DFT results

Formula & Space group & System & Theory & Substitutional energy [eV] \\
\hline
Pt3GaO8 & R-3m & Ge substituting for Ga, 1 in 4 & HSE06+D3(BJ) & -1.66 \\